Computed values

dibismuth tritelluride, free-standing 2D crystal / hybrid DFT (HSE06) / VBM depth below vacuum 5.82 eV
TiVO4, free-standing 2D crystal / DFT-PBEsol / density of states within about 0.2 eV of the Fermi energy 0.566 states/eV per atom / spin polarization P close to the Fermi level 99.89 %
C15 CaPt2 (Fd-3m) / PET-OMat-S (machine-learned potential) / volume 19.1 Å^3/atom
scheelite-type YAsO4 (I41/a) / hybrid DFT (HSE06) / theoretical direct gap E_g,dir 5.800 eV
Cu7Al (R-3m), -1.6% biaxial strain in the (11-20) plane / DFT-PBEsol / cell length c 48.37 angstrom / density ρ 8.415 g/cm3 / average nearest-neighbor distance 2.485 angstrom / d_min(Cu–first shell) 2.475 angstrom / longest center-to-vertex distance in the Cu coordination polyhedron 2.625 angstrom / strain along the (11-20) plane normal 1.722 %
cubic gallium monoarsenide / RPBE / modulus of rigidity (Hill average) 40.34 GPa / VRH Young's modulus 98.91 GPa / elastic tensor component C44 50.77 GPa / transverse acoustic velocity v_T in polycrystalline form 2.901 km/s / Θ_D (elastic) 326.8 K; vs experimental value: shear modulus = 48.7 GPa, Young's modulus = 117 GPa, C44 = 59.4 GPa (zinc blende, 300 K), transverse speed of sound = 3.35 km/s (single crystal, 300 K, piezoelectrically active shear mode), Debye temperature = 345 K
tetragonal SnCdS2 (P4/mmm, #123) / DFT-PBE / min. optical phonon freq. at Γ (imag. as negative) 52.08 cm^-1
rhombohedral InGaO3 (R-3, #148), +1.6% uniaxial strain along [0001], other dimensions held / DFT-PBEsol / theoretical direct gap E_g,dir 1.773 eV; vs experimental value: unstrained InGaO3 (β-Ga2O3 type, C2/m): band gap = 3.3 eV (approximate)
aluminium nitride, free-standing 2D crystal, +1.6% uniaxial strain along a shortest lattice vector, other dimensions held / PET-OMAD-S (machine-learned potential) / strain energy per atom 4.583 meV/atom / σ_2D (uniaxial, tensile positive) 2.175 N/m
TiHf2S4Se2, sheet / DFT-PBE (remark: doubtful) / electron effective mass m* 0.46 m_0
monoclinic In2GaAlP4 (Pm, #6) / DFT-PBEsol / density ρ 4.129 g/cm3 / average nearest-neighbor distance 2.404 angstrom / lattice parameter along the a axis 6.567 angstrom / unit cell dimension b 3.984 angstrom / cell length c 6.921 angstrom / conventional unit cell angle β 90.03 deg
RuPtNi2Al8 (C2) / DFT-PBE / enthalpy of formation -0.51 eV/atom
MgSn2Cd2S5 (Imm2) / DFT-PBEsol / lattice parameter along the a axis 3.873 angstrom / unit cell dimension b 5.533 angstrom / cell length c 19.50 angstrom / density ρ 5.141 g/cm3 / average nearest-neighbor distance 2.704 angstrom / d_min(S–first shell) 2.582 angstrom
monoclinic ZrWMo2Se2Te6 (Pm, #6) / rev-vdW-DF2 / lattice parameter along the a axis 6.164 angstrom / unit cell dimension b 3.519 angstrom / cell length c 13.94 angstrom / density ρ 7.635 g/cm3 / average nearest-neighbor distance 2.673 angstrom / conventional unit cell angle β 90.04 deg
tetragonal Mg2ZnO3 (I4/mmm, #139), +0.8% uniaxial strain along [100] / rigid-ion Morse (force field) (remark: without LO-TO splitting) / maximum zone-center phonon frequency (no LO-TO splitting) 654 cm^-1
trigonal Pb2SbAsTe5 (P3m1, #156) / LAK (remark: doubtful: it includes the strain energy of another functional's geometry) / enthalpy of formation -0.13 eV/atom